{"formula": "8-cation-layer α-Al2O3(10-10) slab (corundum, R-3c) in vacuum", "case": "indexed on a 4.8 × 4.8 × 13.0 Å cell, 2×1 cell, bare, doped with 1 Y for Al per 123 Å² cell, dopants in the outermost cation layer", "xc": "r²SCAN+rVV10", "remark": "not checked against measurements", "average effective coordination number (ECN) of yttrium atoms": 3.5, "average Y bond length [angstrom]": 2.141, "average Bader effective charge of Y [e]": 2.21, "change in bond vectors far from the dopant atoms (mean) [angstrom]": 0.01}